- amorphous Hf54Si46 oxynitride with 50% N: r²SCAN+rVV10 (remark: a learned potential made the glass) dens. 6.97 g/cm3
- Si₀.₉Ca₀.₁Ox glass: r²SCAN+rVV10 (remark: a learned potential made the glass) mass density ρm 2.323 g/cm3, Young's modulus 67.416 GPa, mean cationic coordination number ⟨CN⟩ 4.159, avg. bond length 1.725 Å, E_form -3.008 eV per atom